Simulation summary

crystal & symmetry & system & method & remark & result \\
\hline
SbSe$_2$ & C2/m & +3% biaxial strain in the (001) plane & HSE06+D3 & - & lattice constant a 11.67 Å; lattice constant b 4.144 Å; lattice constant c 7.985 Å; density 5.204 g/cm³; mean distance to the nearest neighbour 2.495 Å; shortest distance from Sb to its first shell of neighbours 2.562 Å \\
Mg$_2$Pb$_3$Se$_3$S$_2$ & Imm2 & +1.5% uniaxial strain along [100], other dimensions held & DFT (PBEsol) & - & hole mass (harmonic mean over directions) 0.289 m_e; energy relative to the unstrained cell 1.654 meV/atom; uniaxial stress, positive in tension 1.490 GPa \\
Na2AuGaF6 & C2/m & on the lattice of Ag2AuGaF6 & DFT-LDA & - & electron effective mass 0.75 electron masses \\
MoGa$_2$SbO$_8$ & Cmmm & - & HSE06 hybrid DFT & not the ground state & largest spin moment on one atom 0.892 μB \\